Computed values

crystal; symmetry; functional; magnetization M [μB per atom]
Ba3Ga2Ge2; Immm; r2SCAN; 0.0